1. a free-standing (001) film of 5 cation layers cut from θ (C2/m) Al2O3, indexed on a 11.8 × 2.9 × 5.6 Å cell, bare: r2SCAN+rVV10 (remark: not checked against measurements) spacing between cation layers 2 and 3 (counted from the face with the higher vacuum level) 2.883 Å